Calculated properties

rVV10 gives monoclinic ordered In₀.₇₅Ga₀.₂₅Te₀.₅Se₀.₂₅S₀.₂₅ (Cm, #8) (+2.25% shear, axes [001] and [010]) a strain-induced change in total energy of 1.004 meV/atom and a τ of 0.441 GPa.
hybrid DFT (HSE06) gives trigonal HfIr₂Sc₂ (P-3m1, #164) (+1.5% [11-20] uniaxial strain) a V/N of 19.8 Å³/atom.
OFR2 predicts that trigonal C₂Ga₂TaV₃ (P3m1, #156) has an average DOS within approximately ±0.2 eV of the Fermi level of 0.563 states/eV per atom.
PET-OMat-S (machine-learned potential) predicts that rhombohedral Co₃GeLa₂ (R-3m, #166) has a stiffness matrix element C44 of 10.54 GPa and a VRH Poisson's ratio of 0.377.